Formula & Space group & Theory & Calculated bandgap energy [eV] \\
\hline
BeAgF3 & Cmc2_1 & HSE06 & 3.88 \\
KBF4 & Cmcm & HSE06 & 10.27 \\